Computed values

[HSE06] MoSi₂O₆ (space group C2/c, #15): electronic density of states near the Fermi level (within about 0.4 eV) = 0.004 states/eV per atom
[PBEsol] Ni₂PdCo₂ (space group I4/mmm, #139), (110) slab, t_film = 3.6 Å: net spin moment = 1.11 μB per atom